Calculations on star-C4 adsorbed on Rh(111) (star-C4: three bare carbon atoms around a fourth) with rev-vdW-DF2 yield a net atoms-in-molecules (AIM) charge of the adsorbate of -0.94 e, a work function shift on adsorption at 1 adsorbate per 1.01 nm² of 0.13 eV and an upper end of the adsorbate's harmonic vibrational spectrum of 917 cm^-1.
Calculations on the reaction SiH4 → SiH3* + H* on Ge(100)-2×1:H, with a single H on every dimer atom (supercell area of 1.28 nm²) with optB88-vdW//r²SCAN+rVV10 (remark: r2SCAN+rVV10 missed its lab check on barriers) yield an activation energy from the adsorbed state of 1.66 eV and an apparent barrier (transition state vs. separated reactants) of 1.40 eV.